{"formula": "orthorhombic GaGeBr", "sg": "Cmcm, no. 63", "xc": "r2SCAN+rVV10", "elastic stiffness C11 [GPa]": 102, "elastic stiffness C12 [GPa]": 11.5, "elastic stiffness C13 [GPa]": 5.0, "elastic stiffness C22 [GPa]": 26.0, "elastic stiffness C23 [GPa]": 18.1, "elastic stiffness C33 [GPa]": 78.9}
{"formula": "monoclinic AgGaTeS", "sg": "Cc, no. 9", "xc": "r2SCAN+rVV10", "elastic stiffness C46 [GPa]": -2.3}
{"formula": "orthorhombic PbMn3(PO4)3", "sg": "Imma, no. 74", "xc": "r2SCAN+U", "elastic stiffness C11 [GPa]": 194, "elastic stiffness C12 [GPa]": 80.4, "elastic stiffness C13 [GPa]": 70.3, "elastic stiffness C22 [GPa]": 159, "elastic stiffness C23 [GPa]": 64.1, "elastic stiffness C33 [GPa]": 186}
{"formula": "orthorhombic Sc3AlO6", "sg": "Cmc21, no. 36", "xc": "r2SCAN", "elastic stiffness C44 [GPa]": 66.8, "elastic stiffness C55 [GPa]": 65.9, "elastic stiffness C66 [GPa]": 34.9}
{"formula": "triclinic C16H13N3S", "sg": "P-1, no. 2", "xc": "r2SCAN+rVV10", "elastic stiffness C11 [GPa]": 29.2, "elastic stiffness C12 [GPa]": 12.8, "elastic stiffness C13 [GPa]": 9.4, "elastic stiffness C22 [GPa]": 15.8, "elastic stiffness C23 [GPa]": 8.1, "elastic stiffness C33 [GPa]": 28.4}
{"formula": "orthorhombic La5Sb4S", "sg": "Immm, no. 71", "xc": "r2SCAN+rVV10", "elastic stiffness C11 [GPa]": 107, "elastic stiffness C12 [GPa]": 17.1, "elastic stiffness C13 [GPa]": 60.2, "elastic stiffness C22 [GPa]": 149, "elastic stiffness C23 [GPa]": 16.5, "elastic stiffness C33 [GPa]": 107}
{"formula": "monoclinic WO2(TeO3)", "sg": "Cc, no. 9", "xc": "r2SCAN", "elastic stiffness C46 [GPa]": -11.1}
{"formula": "orthorhombic Mn2Co3Ge", "sg": "Cmmm, no. 65", "xc": "r2SCAN", "elastic stiffness C44 [GPa]": 128, "elastic stiffness C55 [GPa]": 142, "elastic stiffness C66 [GPa]": 75.5}
{"formula": "orthorhombic LaYAu2", "sg": "Amm2, no. 38", "xc": "r2SCAN", "elastic stiffness C11 [GPa]": 112, "elastic stiffness C12 [GPa]": 63.3, "elastic stiffness C13 [GPa]": 72.1, "elastic stiffness C22 [GPa]": 97.3, "elastic stiffness C23 [GPa]": 59.6, "elastic stiffness C33 [GPa]": 117}
{"formula": "monoclinic Ba8AgN2", "sg": "C2/m, no. 12", "xc": "r2SCAN+rVV10", "elastic stiffness C44 [GPa]": 4.7, "elastic stiffness C55 [GPa]": 4.7, "elastic stiffness C66 [GPa]": 4.6, "elastic stiffness C15 [GPa]": 0.7, "elastic stiffness C25 [GPa]": 0.8, "elastic stiffness C35 [GPa]": 2.0}
{"formula": "tetragonal TbCr2Si2", "sg": "I4/mmm, no. 139", "xc": "r2SCAN", "elastic stiffness C11 [GPa]": 159, "elastic stiffness C12 [GPa]": 77.4, "elastic stiffness C13 [GPa]": 57.1, "elastic stiffness C33 [GPa]": 220, "elastic stiffness C44 [GPa]": 90.4, "elastic stiffness C66 [GPa]": 75.1}
{"formula": "monoclinic Cu2ZrTeSe2", "sg": "C2/m, no. 12", "xc": "r2SCAN", "elastic stiffness C44 [GPa]": 18.7, "elastic stiffness C55 [GPa]": 30.9, "elastic stiffness C66 [GPa]": 20.2, "elastic stiffness C15 [GPa]": 9.1, "elastic stiffness C25 [GPa]": 8.1, "elastic stiffness C35 [GPa]": 8.3}
{"formula": "orthorhombic Cu3NbTe2Se2", "sg": "Cmm2, no. 35", "xc": "r2SCAN+rVV10", "elastic stiffness C44 [GPa]": 23.4, "elastic stiffness C55 [GPa]": 21.9, "elastic stiffness C66 [GPa]": 29.0}
{"formula": "monoclinic Nb7P4", "sg": "C2/m, no. 12", "xc": "r2SCAN", "elastic stiffness C44 [GPa]": 125, "elastic stiffness C55 [GPa]": 115, "elastic stiffness C66 [GPa]": 129, "elastic stiffness C15 [GPa]": -0.5, "elastic stiffness C25 [GPa]": 4.7, "elastic stiffness C35 [GPa]": 8.7}
{"formula": "orthorhombic Bi2MnIrO8", "sg": "Cmmm, no. 65", "xc": "r2SCAN+U", "elastic stiffness C11 [GPa]": 315, "elastic stiffness C12 [GPa]": -17.7, "elastic stiffness C13 [GPa]": 143, "elastic stiffness C22 [GPa]": 240, "elastic stiffness C23 [GPa]": 57.8, "elastic stiffness C33 [GPa]": 293}
{"formula": "tetragonal Ni4BP", "sg": "P4/mmm, no. 123", "xc": "r2SCAN", "elastic stiffness C11 [GPa]": 311, "elastic stiffness C12 [GPa]": 179, "elastic stiffness C13 [GPa]": 178, "elastic stiffness C33 [GPa]": 305, "elastic stiffness C44 [GPa]": 63.6, "elastic stiffness C66 [GPa]": 143}
{"formula": "NaCo3(HPO4)2(PO4)", "sg": "C2/c", "xc": "r2SCAN+U", "elastic stiffness C46 [GPa]": 10.8}
{"formula": "orthorhombic MgIr6Al5", "sg": "Immm, no. 71", "xc": "r2SCAN", "elastic stiffness C44 [GPa]": 143, "elastic stiffness C55 [GPa]": 137, "elastic stiffness C66 [GPa]": 142}
{"formula": "monoclinic Ni6Rh2Zn", "sg": "C2/m, no. 12", "xc": "r2SCAN", "elastic stiffness C11 [GPa]": 335, "elastic stiffness C12 [GPa]": 174, "elastic stiffness C13 [GPa]": 129, "elastic stiffness C22 [GPa]": 284, "elastic stiffness C23 [GPa]": 181, "elastic stiffness C33 [GPa]": 325}
{"formula": "Pd4Ag3Sb", "sg": "I4/mmm", "xc": "r2SCAN", "remark": "elastically unstable", "elastic stiffness C11 [GPa]": 228, "elastic stiffness C12 [GPa]": 62.5, "elastic stiffness C13 [GPa]": 121, "elastic stiffness C33 [GPa]": 172, "elastic stiffness C44 [GPa]": 55.0, "elastic stiffness C66 [GPa]": -4.5}
{"formula": "orthorhombic Ca2Ni5Ga4", "sg": "Fmmm, no. 69", "xc": "r2SCAN", "elastic stiffness C11 [GPa]": 173, "elastic stiffness C12 [GPa]": 59.7, "elastic stiffness C13 [GPa]": 93.0, "elastic stiffness C22 [GPa]": 123, "elastic stiffness C23 [GPa]": 73.2, "elastic stiffness C33 [GPa]": 181}
{"formula": "monoclinic Ni3Pt2B2", "sg": "C2/m, no. 12", "xc": "r2SCAN", "elastic stiffness C44 [GPa]": 99.7, "elastic stiffness C55 [GPa]": 106, "elastic stiffness C66 [GPa]": 113, "elastic stiffness C15 [GPa]": 13.8, "elastic stiffness C25 [GPa]": -1.8, "elastic stiffness C35 [GPa]": 5.6}
{"formula": "tetragonal CoMnTeO6", "sg": "P42nm, no. 102", "xc": "r2SCAN+U", "elastic stiffness C11 [GPa]": 264, "elastic stiffness C12 [GPa]": 174, "elastic stiffness C13 [GPa]": 142, "elastic stiffness C33 [GPa]": 401, "elastic stiffness C44 [GPa]": 106, "elastic stiffness C66 [GPa]": 190}
{"formula": "SiSe", "sg": "C2", "xc": "r2SCAN+rVV10", "elastic stiffness C44 [GPa]": 2.6, "elastic stiffness C55 [GPa]": 17.9, "elastic stiffness C66 [GPa]": 11.7, "elastic stiffness C15 [GPa]": -3.9, "elastic stiffness C25 [GPa]": 1.3, "elastic stiffness C35 [GPa]": -0.1}